DFT results

zinc-blende ZnSe (space group F-43m), N on Se's site by DD-RSH-CAM => closest nitrogen–zinc distance, charge state 0 1.97 Å, off-centre displacement of the N atom at charge 0 0.47 Å